Simulation summary

We ran PBEsol on a MgO/BeO superlattice (rock salt, (110) orientation) (alternating layers 7 and 1 cation planes thick, mechanically free) (remark: not checked against measurements) and found that its energy with respect to 0.875 rock-salt MgO + 0.125 wurtzite BeO is 126.2 meV per formula unit.